Calculated properties

[B3LYP-D4/C-PCM with 12 explicit outer waters] [Hg(C2H3O2)(OH)(H2O)2] in aqueous solution, seesaw, singlet, ligand bound by 1 carboxyl O; ligand, in any protonation state: acetate: dav(Hg–O_carboxyl) = 2.072 Å, mean Hg–O(hydroxido) bond length = 2.021 Å, average Hg–O distance to the coordinated water molecules = 2.729 Å, number of hydrogen bonds accepted from the solute by outer-shell water molecules = 5, nHB accepted from outer-shell waters = 5
[HSE06 ΔSCF on r²SCAN+rVV10 geometries] bare β-Si3N4(0001), C atom (bonded to 3 H and C; 3.3 Å above the adsorbate-free surface's top heavy atom; one of 5 alike) of intact adsorbed SiH2(NHtBu)2, coverage 0.67 per nm² (remark: its lab check passed, but had no case like this; the surface is metastable, as it has a lower form; partly dissociated, with a bond stretched by over 18%; at best metastable, as a reacted form is lower): binding energy Eb of the carbon 1s level with respect to the vacuum level of the surface without adsorbates (calibrated to one measured line) = 290.56 eV
[r2SCAN] Fd-3m Ge_(1−x)Be_x with x = 0.781% (3.4×10²⁰ substitutional Be atoms per cm³), periodic neutral impurities, r2SCAN lattice of the undoped host, spin-orbit coupling neglected, conduction band minimum taken at the L point (remark: not checked against measurements): no. of itinerant holes per dopant atom = 2
[PBEsol on rescaled r²SCAN geometries] cobalt aluminide (Pm-3m, cubic), V_Al–Br complex (remark: not checked against measurements; run without spin, though r2SCAN would give the crystal moments; the small cell strains the interstitial, raising its energy): log10 of the vacancy concentration per host atom required to trap 50% of the Br at 100 °C = -102.5, log10 of the vacancy concentration per host atom required to trap 50% of the Br at 400 °C = -57.1, log10 of the vacancy concentration per host atom required to trap 50% of the Br at 800 °C = -36.0
[rev-vdW-DF2] ZnEt2 adsorbed on bare WC(0001), ending in W, coverage 1.14 per nm², reacted: split into ZnC2H5 (on W) and C2H5 (on W), 1 Zn-C bond opened (remark: the same calculation in r2SCAN+rVV10 missed its lab check; other products may be lower): reactive adsorption energy from the gas (negative if exothermic) = -2.95 eV
[rev-vdW-DF2] clean Rh(111) single-crystal surface, ordered monolayer of the alkyne C20H38 (R-C≡CH → RCC* + ½ H2, R = octadecyl), 4.6 molecules per square nanometre, with 2 in the computational cell (remark: not checked against measurements): per-molecule reaction energy ΔEr (from the uncoated surface and gaseous reactant, ΔEr < 0 favorable) = -3.51 eV, ΔE_rxn per unit area (vs uncoated surface + gas, negative if exothermic) = -16.1 eV/nm², Φ_bare = 5.46 eV
[HSE06+D3(BJ)] O vacancy near the interface of a-Al2O3 on ML MoS2, at a depth of 4.4 Å in amorphous Al2O3 from interface 1, 3-fold coordinated by Al (remark: one site in one model; this method missed its lab check): one third of the trace of the 27Al hyperfine tensor A, atom with the most spin, charge state +1 = 396.3 MHz
[r²SCAN+rVV10] isolated slab with 8 metal-atom layers built from bulk ferroelectric Pca21 Hf0.5Zr0.5O2 in the (011) orientation, polar along c, Hf and Zr ordered in alternate layers, positive face with 3 adsorbed H2O minus 1 H⁺, negative face with 3 adsorbed H2O plus 1 H⁺, all per 37 Å² (remark: not checked against measurements; some molecules are loosely bound and turn easily; sensitive to the arrangement of H; the k-mesh can miss a band edge): ionization energy of the negative polar surface = 6.69 eV, P+ surface electron affinity = 1.39 eV, Eea (negatively polarised face) = 2.03 eV
[r2SCAN] amorphous In-Zn mixed oxide with a molar In-to-Zn ratio of 2:1, O atom (bonded to 2 In and 2 Zn; 3.44 Å from the defect) at an O vacancy holding two H (charge +2; as one H on metal and a hydroxyl; the missing O was bonded to 4 In; nearest metals In at 1.9 Å, In at 2.0 Å, In at 2.4 Å, In at 2.6 Å and In at 3.3 Å) (remark: not checked against measurements; a learned potential made the glass; includes a lasting rearrangement of the glass; without the cell's charged background, about 0.2 eV higher per unit of positive charge; with the core hole its sign may differ): O 1s XPS binding energy shift (initial-state approximation) referenced to the mean of all O sites in the defect-free film = 0.14 eV, initial-state O 1s core-level binding energy shift relative to the same atom in the defect-free structure = 0.02 eV
[r2SCAN] W_Zn-doped MgZnO2 (Pmc21) at 6.25% site fraction, 1.3×10²¹ W/cm³, ordered alloy, periodic array of neutral dopants, at the undoped r2SCAN lattice, third-lowest competing form, site symmetry m (remark: not checked against measurements): energy relative to the preferred form with site symmetry 1 = 0.36 eV, mean W nearest-neighbour bond length = 2.032 Å, shortest W nearest-neighbor distance = 1.906 Å, length of the longest bond between tungsten and its nearest neighbours = 2.077 Å, distance of W from the ideal lattice position = 0.36 Å, magnetic moment per dopant atom = 2.89 μB
[r2SCAN] amorphous Ga2O3, O atom (bonded to 3 Ga; 3.46 Å from the defect) at an O vacancy with one H 2.6 Å away (charge -1; as H on metal; the missing O was bonded to 4 Ga; the metals nearest to the vacant site are Ga at 1.5 Å, Ga at 1.8 Å, Ga at 2.3 Å, Ga at 2.3 Å and Ga at 3.3 Å) (remark: such values missed their lab check; a learned potential made the glass; metals trap two of the electrons): ¹⁷O quadrupolar coupling constant C_Q = 5.51 MHz, electric-field-gradient (EFG) asymmetry η = 0.55
[r²SCAN ΔSCF] amorphous mixed oxide of indium, gallium and zinc in the atomic proportions 1:3:6, O atom (neighbours Ga at 1.84 Å (which has 4 O), Zn at 1.91 Å (4 O), Zn at 2.07 Å (4 O); 2.6 Å from the defect) at interstitial H (charge -1; as H on metal; nearest metals Zn at 1.6 Å, Zn at 1.8 Å, Ga at 2.5 Å, Zn at 3.1 Å and Zn at 3.3 Å) (remark: not checked against measurements; a learned potential made the glass; usually not the lowest form at this charge; without the cell's charged background, about 0.2 eV higher per unit of positive charge): XPS chemical shift ΔEb of the O 1s level relative to its mean in the defect-free film = -0.46 eV
[r²SCAN molecular dynamics] initially clean buckled-dimer Si(100)-p(2×2) with 13.5 F atoms added per nm², one impact of a neutral 25 eV Ar atom, incident along the normal, aimed at a point 0.1 Å from the highest atom, which is F, on a line that passes 0.10 Å from F 1.0 Å above the top and 1.01 Å from Si 0.2 Å below the top, slab at 0 K (remark: the slab is thin for this impact; one trajectory, not a mean): residual kinetic energy of the retained atoms when the run ends at 530 fs = 2.44 eV, final potential energy gain after 530 fs = 9.30 eV, total energy absorbed by the damping that represents the bulk at the final time of 530 fs = 12.74 eV
[PBE0-D3(BJ)//ωB97X-D3(BJ)] gas-phase dissociative electron attachment e⁻ + Sc(NMe2)3 → Sc(NMe2)2⁻ + NMe2 (remark: not checked against measurements): 0 K thermochemical limit for the reaction = 3.08 eV
[ωB97M-V/SMD//B3LYP-D4 with no outer waters] aqueous conversion of [Fe(C3H2O4)2(H2O)2]²⁻ (octahedral, quintet, ligand bound by 4 carboxyl O) to [Fe(C3H2O4)2]²⁻ (tetrahedral, quintet, ligand bound by 4 carboxyl O), balanced by liquid water; ligand, in any protonation state: malonate (remark: not checked against measurements): standard-state Gibbs free energy change (25 °C) = 19.7 kJ mol⁻¹
[LAK on r²SCAN geometries] amorphous mixed oxide of indium, gallium and zinc in the atomic proportions 5:1:6, H atom (neighbours Zn at 1.72 Å (which has 3 O), Zn at 1.79 Å (3 O); nearest O at 2.59 and 2.70 Å) at an O vacancy holding one H (charge 0; as H on metal; the missing O was bonded to 1 In, 1 Ga and 2 Zn; nearest metals Ga at 1.6 Å, In at 2.0 Å, Zn at 2.6 Å, Zn at 2.7 Å and Zn at 2.7 Å) (remark: not checked against measurements; a learned potential made the glass; it may ionize in a larger cell; this form is never the stable one in HSE06): isotropic part of the ¹H hyperfine tensor = 103 MHz, ¹H hyperfine coupling tensor principal component (smallest in magnitude) = 98.0 MHz, ¹H hyperfine coupling tensor principal component (intermediate in magnitude) = 100 MHz, largest-magnitude principal value of the ¹H hyperfine tensor = 110 MHz
[a mean-field microkinetic model on optB88-vdW//rev-vdW-DF2 (worse than guessing on published processes)] thermal ALD of tungsten on W(110) with WCl6 as the precursor and 1,3-cyclohexadiene as the co-reactant, doses: 10 Pa for 2 s then 100 Pa for 10 s, with 5 s purges, chd: 1,3-cyclohexadiene (remark: this model missed its lab check; no growth of W, with solid WCl4 favoured; that may be false, as this functional puts deposition too far uphill): net number of W atoms deposited per unit area per cycle at 100 °C = 0.00 atoms/nm²
[r²SCAN+rVV10] polar orthorhombic (Pca21) ZrO2 with Eu on 6.25% of the cation sites and compensating vacancies on 1.56% of the O sites, stress-free, one quasi-random Zr30Eu2O63 cell, uniform polarization reversal with oxygen crossing the cation planes, through Pbcm (remark: this method missed its lab check; real films switch at far lower fields): homogeneous-switching coercive field from the path's steepest slope, forward = 15.2 MV/cm, intrinsic coercive field for backward switching, from the steepest slope of the energy path = 13.6 MV/cm
[r2SCAN] amorphous In-Ga oxide (In:Ga = 1:2), O atom (bonded to 2 In and 1 Ga at 1.82 to 2.12 Å), defect-free, quenched sample 4 (remark: such values missed their lab check; a learned potential made the glass): ¹⁷O quadrupolar coupling constant C_Q = 4.99 MHz, electric-field-gradient (EFG) asymmetry η = 0.09
[r2SCAN] B-tantalum pentoxide, Bi dopant on a Ta site (remark: this charge state isn't settled): dNN(Bi–O) at q = +2 = 2.00 Å, off-centre displacement of the Bi atom at charge +2 = 0.27 Å
[binary-encounter-Bethe (BEB) theory on Hartree-Fock orbitals with an ωB97M-V threshold] gaseous Sn(SiH3)3, name: tris(silyl)tin (remark: this method missed its lab check): maximum total electron-impact ionization cross section = 17.8 Å²
[r²SCAN ΔSCF on r²SCAN+rVV10 geometries] amorphous HfO2 with 6.7 F atoms/nm², surface Hf atom (bonded to 3 O and 3 F, and to O of the adsorbate; 2.7 Å below the adsorbate-free surface's top heavy atom) beside intact adsorbed MeOH, at a coverage of 0.84/nm² (remark: its lab check passed, but had no case like this; one small patch, and a learned potential made the glass; the surface is metastable, as it has a lower form; its calibration, in a metal, may not carry over; a bond of the surface opens; less sure for a transition metal in a compound): binding energy Eb of the hafnium 4f7/2 level with respect to the vacuum level of the surface without adsorbates (calibrated to one measured line) = 22.57 eV
[r²SCAN+rVV10] tetragonal P42/nmc ZrO2 with In substituting 6.25% of the cation sites and charge-compensating vacancies on 1.56% of the O sites, lattice-matched to the polar phase's (001) plane under -2% biaxial strain, own minimum-energy orientation, cation disorder from a single Zr30In2O63 SQS (remark: this method missed its lab check): film energy relative to the polar orthorhombic phase (Pca2_1) film = 1.5 meV per formula unit
[optB86b-vdW] SnSSe(S-Sn-Se)/ZrS2 in AbC AbC stacking, SnSSe on top and its atoms listed from the bottom, stacking listed bottom to top, anions in uppercase, layers strained to a common in-plane lattice constant (remark: not checked against measurements): electrostatic potential difference (vacuum above minus vacuum below) = 270.7 mV, ω_shear (rigid layers) = 19.5 cm⁻¹, rigid-layer breathing mode frequency = 35.3 cm⁻¹
[HISS] hafnon (hafnium silicate), Ti dopant on a Hf site, N↑ − N↓ equivalent to 1 μB at q = -1 and 2 μB at q = -2 (remark: the carrier changes its orbital on the way; from an extrapolated curve; such barriers missed their lab check, and real ones can be far lower): classical barrier for electron capture at charge state -1 (configuration-coordinate diagram) = 0.00 eV
[rev-vdW-DF2] inward O diffusion at Ru(10-10), O overlayer of areal density 4.3 nm⁻² (3 atoms per cell), most weakly held atom penetrating from its optimal site on the surface to its optimal site no more than 2.15 Å beneath it, remainder left adsorbed (remark: not checked against measurements; the saddle leads to a state with another adatom moved): ZPE-uncorrected overall barrier = 3.34 eV
[r2SCAN] Sb-doped rutile GeO2 (P42/mnm) with 4.17% of the Ge sites substituted (1.5×10²¹ cm⁻³), periodic dopants in the neutral charge state, lattice vectors of the r2SCAN-relaxed undoped host (remark: not checked against measurements): (EF − E_CBM)_SOC − (EF − E_CBM)_noSOC for the rigid-band pristine host with the same number of electrons = 0.000 eV
[HSE06] α-quartz germanium dioxide (P3_121, trigonal), Al–Si defect pair (Al_Ge–Si_Ge), charge +1, spin 1, about C1 symmetry, nucleus: O with 1 Al at 1.84 Å and 1 Ge at 1.86 Å, with the most spin: smallest-magnitude principal value of the ¹⁷O hyperfine tensor = 38.3 MHz, oxygen-17 hyperfine interaction tensor eigenvalue with the middle absolute value = 40.2 MHz, largest-magnitude principal value of the ¹⁷O hyperfine tensor = -153 MHz, core contribution to the ¹⁷O Fermi contact term = 54.3 MHz
[PBEsol on r²SCAN geometries] Si atom occupying an W site in amorphous W36Si14N50, averaged over sites (remark: not checked against measurements; a learned potential made the glass; some hops don't start from their lowest state; some hops end in hardly any well; sites were chosen for an easy hop of the host's atom): vacancy-mechanism activation energy referenced to W self-diffusion, ΔEm − Eb with Eb positive for attraction = -0.63 eV
[ωB97M-V//ωB97X-D3(BJ)] gas-phase ligand exchange between Co(acac)2 and SiCl4 yielding Co(acac)Cl and SiCl3OC(CH3)(CHC(CH3)(O)), acac: acetylacetonate: Eckart tunneling correction factor for the highest transition state at 100 °C = 1, Eckart tunneling correction factor for the highest transition state at 200 °C = 1, Eckart tunneling correction factor for the highest transition state at 300 °C = 1, Eckart tunneling correction factor for the highest transition state at 400 °C = 1
[HSE06] 2H-MoTe2 (P63/mmc), interstitial Ru (remark: a lower state may be missing; a charge may not be stable; this method missed its lab check): lower end of the stable charge-state range = -2 e
[r²SCAN + Kubo-Greenwood on PBEsol geometries] nickel monosilicide (Pnma, orthorhombic), random distribution of S on the Si sublattice, Si-site fraction 6%, overall site fraction 3.1/100, no phonons, direction-averaged: ρ_res = 37.8 μΩ cm, specific residual resistivity of the defects ρ0/c = 12 μΩ cm per % of sites